Calculated properties

Task: estimate the MS1 result for the Pb2CdS3 (001) surface in Cmcm (8.7 Å slab) (remark: doubtful: it includes the strain energy of another functional's geometry).
Answer: surface energy 0.21 J/m2

Task: estimate the GGA-PBEsol result for the (10-10) surface of Ag5Al in P-62m (12.8 Å film).
Answer: surface energy 1.21 J/m2